First-principles data

A full inhibitor layer of methanesulfonic acid (bound by MeSO3H → CH3SO3* + ½ H2) on bare Mo(110) (1.54 nm² cell, 5.9 molecules per nm²) was studied in r2SCAN+rVV10, where its work function equals 3.28 eV.

Within rev-vdW-DF2, CH3C on γ-phase TiAl(110) with Al termination (in-plane cell area 1.37 nm²) is found to have a work function (5.8 per nm²) of 3.53 eV, a mean Bader charge per adsorbate (5.8 per nm²) of -1.75 e, a work function (7.3 per nm²) of 3.43 eV and a mean Bader charge per adsorbate (7.3 per nm²) of -1.72 e.

CH3C adlayer/ε-TaN(10-11) (N-terminated) (in-plane cell area 1.12 nm²) was studied in rev-vdW-DF2 (remark: the surface itself rearranges), where its work function (10.7 per nm²) equals 2.90 eV and its mean Bader charge per adsorbate (10.7 per nm²) equals -0.29 e.

BH* on Cu(111) (in-plane cell area 0.9 nm²) was studied in rev-vdW-DF2 (remark: at best metastable in rev-vdW-DF2), where its work function (17.7 per nm²) equals 5.30 eV, its mean Bader charge per adsorbate (17.7 per nm²) equals -0.08 e, its work function (22.2 per nm²) equals 5.08 eV and its mean Bader charge per adsorbate (22.2 per nm²) equals -0.06 e.